## Zn4Cd2S3Te2Se [Cm, monoclinic]
r²SCAN+SOC results
remark: doubtful: it includes the strain energy of another functional's geometry
formation energy referenced to the Cm phases of Cd2Zn4S3Te3 and Cd2Zn4S3Se3: 24.82 meV atom⁻¹